Simulation summary

Task: estimate the TM result for Ag2MgSiS2TeSe (Cc, No. 9).
Answer: theoretical minimum direct energy gap 0.767 eV